Computed values

* reaction Ti(CH3NCH2)* → Ti* + CH3NCH2* on Si/Ti-terminated C54-TiSi2(131) (axes a < b < c): harmonic transition-state theory on RPBE//rev-vdW-DF2 (remark: no saddle was found on the path) log10 k_fwd (s⁻¹) at 200 °C 5.0, log10 k_fwd (s⁻¹) at 300 °C 6.5, log10 k_fwd (s⁻¹) at 400 °C 7.5, 300 °C reverse rate constant per site at unit coverages, log10(k/s⁻¹) 12.6
* the reaction chd* → cyclo[CH2CHCHCHCHCH]* + H* on Ru(0001) precovered with 1.9 (MeCp) per nm², 1.59 nm² cell, chd: 1,3-cyclohexadiene: harmonic transition-state theory on rev-vdW-DF2 (remark: this method missed its lab check on clean surfaces' barriers; may be too fast, as any rise to the separated fragments isn't counted) log10 k_fwd (s⁻¹) at 200 °C 12.0, log10 k_fwd (s⁻¹) at 300 °C 12.2, log10 k_fwd (s⁻¹) at 400 °C 12.3
* reaction SiH3CH3* → CH3* + SiH3* on Si-terminated CoSi2(111) precovered with 0.7 iPr-dad per nm², 1.49 nm² cell, iPr-dad: 1,4-diisopropyl-1,4-diazabutadiene: harmonic transition-state theory on optB88-vdW//rev-vdW-DF2 (remark: the same calculation in rev-vdW-DF2 missed its lab check on clean surfaces' barriers) log10 k_fwd (s⁻¹) at 200 °C -9.6, log10 k_fwd (s⁻¹) at 300 °C -5.9, log10 k_fwd (s⁻¹) at 400 °C -3.3, 300 °C reverse rate constant per site at unit coverages, log10(k/s⁻¹) -10.0, log10 of the reactive sticking coefficient at 300 °C, neglecting site blocking by the layer -16.9
* reaction Rh(EtCp)(cod)* + O* → Rh(cyclo[CH2CH2CHCHCH2CHCHCH])(EtCp)* + OH* on Rh(111) precovered with 7.6 O per nm², 1.57 nm² cell, cod: 1,5-cyclooctadiene: harmonic transition-state theory on r2SCAN+rVV10//rev-vdW-DF2 (remark: the same calculation in rev-vdW-DF2 missed its lab check on clean surfaces' barriers; includes a transfer of charge that depends on the cell, and is probably overstated; the layer has a lower arrangement that the search missed; the layer rearranges into a higher form than its reference, and a lower one may exist; the search may have missed a lower arrangement of the layer; the slab's lower magnetic state isn't used; may be too fast, as any rise to the separated fragments isn't counted) log10 of the forward rate constant in site⁻¹ s⁻¹ at 200 °C and unit coverages 4.6, log10 of the forward rate constant in site⁻¹ s⁻¹ at 300 °C and unit coverages 6.1, log10 of the forward rate constant in site⁻¹ s⁻¹ at 400 °C and unit coverages 7.1
* reaction Ni(CH2CHCH2)(Cp)* → Ni(cyclo[CCHCHCHCH])(CH2CHCH2)* + H* on Ni/Si-terminated NiSi(111) precovered with 3.5 CH3 per nm², 1.16 nm² cell: harmonic transition-state theory on RPBE//rev-vdW-DF2 (remark: the layer rearranges into a higher form than its reference, and a lower one may exist; the barrier may be far too high, as the path may not begin at the reactant's lowest pose; may be too fast, as any rise to the separated fragments isn't counted; the reactant is unbound in this method, so this means little) log10 k_fwd (s⁻¹) at 200 °C -0.9, log10 k_fwd (s⁻¹) at 300 °C 1.6, log10 k_fwd (s⁻¹) at 400 °C 3.3
* reaction Ni(Me-amd)2* → Ni(Me-amd)* + Me-amd* on Ni(111), Me-amd: N,N'-dimethylacetamidinate: harmonic transition-state theory on optB88-vdW//rev-vdW-DF2 (remark: the same calculation in rev-vdW-DF2 missed its lab check on barriers; the barrier may be too low, as DFT didn't follow the whole path) log10 k_fwd (s⁻¹) at 200 °C 6.5, log10 k_fwd (s⁻¹) at 300 °C 8.1, log10 k_fwd (s⁻¹) at 400 °C 9.2, 300 °C reverse rate constant per site at unit coverages, log10(k/s⁻¹) 6.6, log10 of the reactive sticking coefficient at 300 °C 0.0
* the reaction Ir(C2H4)2(acac)* → Ir(C2H4)2* + acac* on Ir(211) precovered with 1.6 acac per nm², 1.82 nm² cell, acac: acetylacetonate: harmonic transition-state theory on RPBE//rev-vdW-DF2 (remark: the layer has a lower arrangement that the search missed; the layer rearranges into a higher form than its reference, and a lower one may exist; the search may have missed a lower arrangement of the layer; DFT didn't follow the whole path; may be too fast, as any rise to the separated fragments isn't counted; the reactant is unbound in this method, so this means little) log10 k_fwd (s⁻¹) at 200 °C 3.3, log10 k_fwd (s⁻¹) at 300 °C 4.6, log10 k_fwd (s⁻¹) at 400 °C 5.6
* Si(CH3)2* → SiCH3* + CH3* on the Al/Cu-terminated η2-CuAl(001) surface, indexed with b < c < a: harmonic transition-state theory on rev-vdW-DF2 (remark: this method missed its lab check on barriers) log10 k_fwd (s⁻¹) at 200 °C 4.5, log10 k_fwd (s⁻¹) at 300 °C 5.9, log10 k_fwd (s⁻¹) at 400 °C 6.9, 300 °C reverse rate constant per site at unit coverages, log10(k/s⁻¹) 2.0